{"compound": "monoclinic HfO₂", "system": "interstitial Cu atom next to Mg substituting for Hf, charge 0, spin 1/2, about C1 symmetry, nucleus: O with 1 Cu at 1.95 Å and 3 Hf at 2.14 to 2.22 Å, 1.95 Å from the atom with the most spin", "method": "DD-PBE0 on HSE06 geometries", "¹⁷O isotropic hyperfine coupling constant [MHz]": -39.8, "¹⁷O anisotropic HFCC A_aniso (A∥ = A_iso + 2A_aniso) [MHz]": -15.2, "¹⁷O quadrupolar coupling constant CQ [MHz]": -3.05, "net spin within the atom's Voronoi cell [electrons]": 0.083}
{"compound": "α-cristobalite SiO2(101) with 4.9 single silanols per nm²", "system": "band of the Si-O stretch of OH bonded to Hf and Si (one mode per cell) at the reacting site after the step O-SiMe3* + HfCl4 → O-HfCl3* + SiMe3Cl (earlier: SiMe3(NMe2) binds at O-H and loses NMe2 as HNMe2), 1.6 nm² cell", "method": "GGA-PBEsol", "remark": "such values missed their lab check in r2SCAN+rVV10; the product may have lower forms; less sure, as it couples to atoms that were held", "harmonic frequency [cm-1]": 807}